First-principles data

## boron nitride [F-43m], Be(B) defect, net charge -1 e
DFT (r2SCAN) results
remark: such values missed their lab check
initial-state N 1s binding-energy shift from the perfect crystal (mean over 3 atoms 1.6 Å from the defect's centre): -1.80 eV
initial-state N 1s binding-energy shift from the perfect crystal (one atom 1.7 Å from the defect's centre): -1.80 eV